According to Meep, on r²SCAN, Ti2CN (R-3m) has a polarization contrast ratio of the wire grid at a wavelength of 193 nm of 24.9 dB and a wire-grid pass-axis transmission (193 nm) of 30 %.